DFT results

Compound; Symmetry; Theory; Result
Ca3La4O9; R3; r2SCAN meta-GGA; "electron mass (in the ab plane) 0.74 m_e; electron mass (along c) 0.80 m_e"
Na2Pb3UTe6; C2/m; r2SCAN+rVV10; "electron mass (at 5° from [101]) 6.2 m_e; electron mass (along b) 8.8 m_e; electron mass (at 5° from [10−1]) 17 m_e"
strontium telluride (Sr6Te5); C2/m; r2SCAN+rVV10; "electron mass (at 13° from [10−1]) 0.50 m_e; electron mass (at 13° from [101]) 0.52 m_e; electron mass (along b) 0.59 m_e"
sodium silver yttrium fluoride (Na2AgYF6); P21/c; r2SCAN meta-GGA; "electron mass (along b) 0.61 m_e; electron mass (at 2° from a) 0.65 m_e; electron mass (at 2° from the normal to the ab plane) 0.73 m_e"